Formula & Symmetry & Method & Heat of formation [eV atom⁻¹] \\
\hline
BaGeLi2Te4 & I-42m & r²SCAN+rVV10 & -1.02 \\
Sb5U3Zr & P63/mcm & r²SCAN+rVV10 & -0.73 \\
Al3Ga2Mg2 & Cmmm & DFT-r2SCAN & -0.03 \\
BiFMoO4 & P21/c & DFT-r2SCAN & -2.05 \\
LiCa3Sb2H & Pnma & DFT-r2SCAN & -1.09 \\
Ca2MnCr2O8·2H2O & P-1 & r²SCAN+U & -2.02 \\
Cs2Cu2O6Pu & C2/m & r²SCAN+U & -1.78 \\
C7H5N5 & P21/m & r²SCAN+rVV10 & 0.10 \\
PPd12Y4 & Im-3m & DFT-r2SCAN & -0.93 \\
La4STe3 & R-3m & r²SCAN+rVV10 & -1.98 \\
C4H4O2 & P21 & r²SCAN+rVV10 & -0.28 \\
InNi3Pt4 & Pmma & DFT-r2SCAN & -0.19 \\